First-principles data

Q: What does HSE06 on r2SCAN geometries (VASP) give for substitutional In on the Si site at the (111) intrinsic stacking fault in Si in No. 227 (charge state -1) (remark: not checked against measurements)?
A: The segregation energy at the site closest to the fault plane (negative = bound) is -0.106 eV.